gaseous TiCl3Br (name: bromotrichlorotitanium) was studied in CCSD(T)//ωB97X-D3(BJ), where its vertical ionization energy equals 11.15 eV. An In atom (neighbours O at 2.13, 2.14, 2.17, 2.27 and 2.34 Å; H at 1.85 Å; nearest metal In at 3.15 Å; 1.84 Å from the defect) at interstitial H (charge -1; as H on metal; nearest metals In at 1.8 Å, In at 1.9 Å, Zn at 3.1 Å, In at 3.3 Å and Ga at 3.3 Å) in amorphous InGaZnO_x (In/Ga/Zn molar ratio 4/1/1) was studied in r2SCAN (remark: such values missed their lab check, which had only other elements; a learned potential made the glass; usually not the lowest form at this charge), where its quadrupole coupling C_Q of ¹¹⁵In equals 291 MHz and its field-gradient asymmetry η equals 0.16. Within scalar-relativistic CCSD(T), the I + Pt system (two neutral atoms in free space) (lowest-energy state found, with respect to the isolated atoms) (remark: not checked against measurements) is found to have an interaction energy (1.1 Å apart) of 216.8 eV. Within DLPNO-CCSD(T)/CBS//B3LYP-D4 plus ωB97M-V/SMD solvation with no outer waters and a literature proton hydration energy, the proton dissociation step [Pb(NH3)2(H2O)2]^2+ <=> [Pb(NH3)2(OH)(H2O)]^+ + H^+ in water (remark: the same calculation in ωB97M-V/SMD missed its lab check; the method's mean absolute error on like measurements is 4.4 log units) is found to have a pKa at 25 °C of 7.9. Within ωB97M-V//ωB97X-D3(BJ), the reaction GeH2(NH2)2(g) → GeH(NH2)2(g) + H(g) (remark: not checked against measurements) is found to have a bond dissociation energy at 0 K of 3.42 eV. wurtzite GaN with Zn on 33.3% of the cation sites and Nb on 16.7% of the cation sites (stress-free, one quasi-random Ga24Zn16Nb8N48 cell, uniform polarization reversal through the layered hexagonal structure) was studied in HSE06 on r²SCAN+rVV10 geometries, where its calculated band gap (at the transition state) equals 2.3 eV. Within PBE0-D3(BJ)//ωB97X-D3(BJ), gaseous SbH2(NCO) (name: dihydrido(isocyanato)antimony) (remark: not checked against measurements) is found to have a vertical ionization energy of 9.67 eV, an adiabatic ionization energy of 9.34 eV, an adiabatic electron affinity of 0.85 eV and an anion vertical detachment energy of 2.18 eV. The F(C)–N(C) complex in 4H-carborundum (most stable geometry for each charge state) was studied in r2SCAN (remark: not checked against measurements), where its transition level above valence band (0/-1) equals 2.58 eV, its pressure coefficient of the transition level's height above the valence band (0/-1) equals 4 meV/GPa and its pressure coefficient of the transition level's depth below the conduction band (0/-1) equals -2 meV/GPa. In on Ce's site in ceria (CeO2) (Fm-3m) was studied in HSE06 (remark: r2SCAN misplaces the host's 4f levels; the host's gap may be too narrow; not checked against measurements), where its transition level above valence band (+2/+1) equals 1.02 eV, its transition level below conduction band (+2/+1) equals 2.61 eV, its transition level above valence band (+1/-1) equals 1.49 eV and its transition level below conduction band (+1/-1) equals 2.14 eV. SiH3(NiPr2) adsorbed on a bare InP(110) slab (not dissociated, surface concentration 0.68E14 cm-2) was studied in r²SCAN+rVV10, where its shortest bond from adsorbate N to surface In equals 2.60 Å, its largest change in Si-N bond length on adsorption equals 0.069 Å, its largest change in C-N bond length on adsorption equals 0.036 Å and its largest change in Si-H bond length on adsorption equals -0.013 Å. Within r²SCAN+rVV10, a (111) SrTiO3/LaAlO3 perovskite SL (3/1 cation-plane stacking, zero stress, P1 symmetry, pseudocubic a ≤ b ≤ c) (remark: not checked against measurements; omits the quantum motion that keeps real SrTiO3 non-polar) is found to have a mean polar displacement of Ti along a of 0.024 Å, a mean polar displacement of Ti along b of 0.022 Å and a mean polar displacement of Ti along c of 0.022 Å. Within r²SCAN+rVV10, SiH2I2 on the TiN(111) surface with a full monolayer of O substituting for the next N layer (not dissociated, surface concentration 1.08E14 cm-2) (remark: an idealized termination) is found to have a net Bader charge on the adsorbate of 0.05 e and a work function change on adsorption of -0.09 eV. Within rev-vdW-DF2//r²SCAN+rVV10, the reaction O-H* + BuCN → O-(BuCN·H)* (BuCN = pentanenitrile) on non-crystalline HfO2 with 6.7 surface OH groups per square nanometer (A = 1.19 nm² per cell) (remark: not checked against measurements; one patch of a glass that a learned potential made) is found to have a reaction energy (from the separated reactants to the adsorbed products) of -1.00 eV. L12 Pt3Zn was studied in RPBE, where its lattice constant a equals 3.955 Å. In experiments on it, a = 3.893 Å (L1_2, below about 800 C). Within HSE06 on r²SCAN geometries, a Zn atom (bonded to 4 O; 3.38 Å from the defect) at an O vacancy holding one H (charge -1; as H on metal; the missing O was bonded to 3 In and 1 Ga; nearest metals Ga at 1.6 Å, In at 2.2 Å, In at 2.4 Å, In at 2.5 Å and Ga at 3.4 Å) in amorphous In-Ga-Zn oxide (In:Ga:Zn = 2:1:2) (remark: such values missed their lab check; a learned potential made the glass; the structure isn't a minimum in HSE06; it may ionize in a larger cell; metals trap two of the electrons, and in HSE06 such forms are almost never as stable as charge +1; the sign means little, as η is near 1) is found to have a quadrupole coupling C_Q of ⁶⁷Zn of -19.2 MHz. Within ωB97M-V//r²SCAN+rVV10, gaseous InH2F (remark: only r2SCAN+rVV10 has a lab check's verdict) is found to have a dimerisation energy (per dimer, negative if bound) of -2.06 eV. Within r²SCAN+rVV10, the band of the Hf-N stretch of N bonded to two C and Hf (mixed with the rock of CH3 bonded to N; one mode per cell) at the reacting site after the step O-Hf(C5H5)(NMe2)2* → O-HfH(C5H5)(NMe2)* + MeN=CH2 (earlier: HfCp(NMe2)3 binds at O-H and loses NMe2 as HNMe2) on α-cristobalite SiO2(101) surface with 4.9 single silanol groups per nm² (in-plane cell area of 1.6 nm²) (remark: the product may have lower forms) is found to have a mean length of the stretching bonds of 2.002 Å, a Cartesian force constant between the bond's two atoms (along the bond) of 20.3 eV/Å² and a share of the named motion in the band of 45 %. The 15 O atoms (those within 4 Å of the defect) at an O vacancy holding one H (charge -1; as H on metal; the missing O was bonded to 1 In, 1 Ga and 2 Zn; nearest metals Zn at 1.4 Å, Ga at 1.6 Å, Zn at 2.3 Å, In at 2.4 Å and Ga at 3.4 Å) in amorphous InGaZnO_x (In/Ga/Zn molar ratio 1/3/2) was studied in r2SCAN (remark: not checked against measurements; a learned potential made the glass; it may ionize in a larger cell; metals trap two of the electrons, and in HSE06 such forms are almost never as stable as charge +1; without the cell's charged background, about 0.2 eV higher per unit of positive charge), where its mean initial-state O 1s binding-energy shift (relative to the same atoms without the defect) equals -0.16 eV. Within r²SCAN+rVV10, NH3 adsorbed on a full inhibitor layer of (dimethylamino)trimethylsilane (bound by SiMe3(NMe2) → SiC5H14N* + ½ H2; 1.9 per nm²) on clean ruthenium (0001) surface (A = 1.57 nm² per cell) is found to have a shortest distance from the molecule's N to the surface's Ru of 2.18 Å and a net Bader charge of the adsorbed molecule of 0.10 e. a near-interface O vacancy with both H and F added, for a-Al2O3 on a-InGaZnO4 (a-InGaZnO4 side of interface 1, d = 6.4 Å) was studied in HISS (remark: one site in one model; shallow levels aren't counted), where its stable charge across the gap of amorphous InGaZnO4 equals 2 e. an O vacancy with added F near the interface of amorphous SiO2 on amorphous InGaZnO4 (model 2) (1.7 Å into the amorphous SiO2 from interface 1) was studied in HSE06 (remark: one site in one model; a nearby site is lower; a lower state of another sort isn't counted; not checked against measurements), where its binding energy (positive if bound) relative to a free F atom (Fermi level at the CBM of amorphous InGaZnO4) equals 5.77 eV. Within r2SCAN, an H atom (neighbours Ga at 1.65 Å (which has 3 O), Zn at 1.95 Å (3 O), Zn at 2.25 Å (3 O); nearest O at 2.75 and 2.83 Å) at an O vacancy holding one H (charge 0; as H on metal; the missing O was bonded to 1 Ga and 3 Zn; nearest metals Ga at 1.8 Å, Zn at 2.1 Å, Zn at 2.2 Å, Zn at 3.0 Å and Ga at 3.3 Å) in amorphous ternary oxide containing gallium and zinc in a mole ratio of 1 to 2 (remark: a learned potential made the glass; this form is never the stable one in HSE06) is found to have a net s spin on the atom (in its PAW sphere) of 0.004 electrons. Within optB88-vdW//rev-vdW-DF2, Al/Sc-terminated Al3Sc(111) with adsorbed AlHI2 (remark: the same calculation in rev-vdW-DF2 missed its lab check; some starts fell apart, so it may be short-lived) is found to have an adsorption energy (negative if bound) of -2.23 eV and a formation energy (against Al(s), HI(g) and H2(g)) of -3.86 eV. An O atom (in O3Ru; bonded to Ru, and to 2 Al and Ru of the surface) of reacted RuO4 (split into O2Ru (on Al and Ru) and 2 × O (on Al and Ru)) on clean RuAl(110) (surface coverage 1.00 nm⁻²) was studied in PBEsol ΔSCF on r²SCAN+rVV10 geometries (remark: not checked against measurements; other products may be lower), where its core-level O 1s binding-energy shift (relative to O bonded to Ru in gaseous RuO4, after adding the adsorbate-free surface's work function) equals -4.47 eV. Within r2SCAN, an In atom (bonded to 5 O and 1 H; to 6 O without the defect; 1.85 Å from the defect) at an O vacancy holding two H (charge 0; as two H on metals; the missing O was bonded to 1 In and 3 Zn; nearest metals Zn at 1.9 Å, Zn at 1.9 Å, In at 2.1 Å, Zn at 2.2 Å and In at 3.6 Å) in amorphous In-Ga-Zn oxide (In:Ga:Zn = 5:1:6) (remark: not checked against measurements; a learned potential made the glass; with the core hole its sign may differ) is found to have an initial-state In 1s binding-energy shift (relative to its element's mean in the defect-free film) of -0.12 eV and an initial-state In 1s binding-energy shift (relative to the same atom without the defect) of 0.28 eV. InGaZnO4 (R3m) with Sb on 11.1% of the In sites (1.4×10²¹ cm⁻³) (crystal with Ga and Zn in separate layers, periodic array of neutral dopants, at the undoped r2SCAN lattice) was studied in r2SCAN (remark: not checked against measurements), where its mean linear lattice strain if the cell were freed equals 0.258 %, its lattice strain along c if the cell were freed equals 0.041 %, its lattice strain perpendicular to c if the cell were freed equals 0.366 %, its linear lattice strain per dopant density equals 1.89 Å³ and its calculated change in the band gap from the dopants' lattice strain alone equals -0.024 eV. Within r²SCAN+rVV10, ordinary Al–O bond in the vicinity of the interface of amorphous Al2O3 on amorphous In3GaZn2O8 (2.8 Å into the amorphous Al2O3 from interface 2, total charge 0, reaction: Al-O + H2 → Al-H + H-O) (remark: one path at one site in one model; the products have a lower arrangement; not checked against measurements) is found to have an energy of the final state relative to the neutral site alone and H2 in the gas of 1.83 eV. Within scalar-relativistic r²SCAN, an isolated pair of neutral Be and Kr atoms (lowest electronic state found, spin-unrestricted) is found to have an expectation value of S² (0.35 Å apart) of 2.01, an expectation value of S² (0.4 Å apart) of 2.01, an expectation value of S² (0.45 Å apart) of 2.00, an expectation value of S² (0.5 Å apart) of 2.00, an expectation value of S² (0.6 Å apart) of 2.01 and an expectation value of S² (0.7 Å apart) of 0.00. Within r²SCAN+rVV10, Sr-doped polar orthorhombic HfO2 (Pca2₁) with Sr on 3.12% of cation sites and charge-compensating vacancies on 1.56% of O sites (epitaxially strained to the (111) plane of the polar phase at -3% biaxial strain, in its own lowest-energy orientation, single Hf31SrO63 SQS) is found to have an effective coordination number of Sr of 6.3, a mean bond length of Sr of 2.412 Å, an effective coordination number of Hf of 6.7, a mean bond length of Hf of 2.106 Å, an effective coordination number of O of 3.4 and a mean bond length of O of 2.108 Å. Within PBEsol (partly with r²SCAN force constants) + T-matrix and Boltzmann transport, the La(Ga) defect in beta-gallia (1 × 10²⁰ charge-neutral defects per cm³ on octahedral gallium sites) (remark: the same calculation in r2SCAN missed its lab check; the longest shear waves are probably too slow) is found to have a mean phonon-defect scattering rate from the mass change alone (1 THz) of 0.10 ns⁻¹. the transition state in the vapor-phase reaction of SiCl(CH3)3 and Si(OCH3)(OSiH3)3 (product Si(CH3)3(OSi(OSiH3)3), byproduct CH3Cl) (singlet path, step 2 of 2; second reactant: a molecular model of a methoxy group; surface modeled: silica) was studied in ωB97X-D3(BJ), where its C-Cl distance (bond that the reaction forms) equals 2.54 Å and its C-Cl Mayer bond order (bond that the reaction forms) equals 0.45. the gas-phase EI fragmentation HfF3Cl + e⁻ → [HfF3]⁺ + Cl + 2e⁻ was studied in r²SCAN-D4//ωB97X-D3(BJ) (remark: not checked against measurements), where its thermochemical threshold energy at 0 K equals 13.36 eV.